{"compound": "Y at the Σ5 (001) twist grain boundary in bcc Mo", "system": "one solute atom per 0.99 nm²", "method": "r²SCAN", "remark": "this method missed its lab check", "impurity segregation energy from substitutional solution in bulk molybdenum, energetically most favourable site (negative if bound) [eV]": -1.25}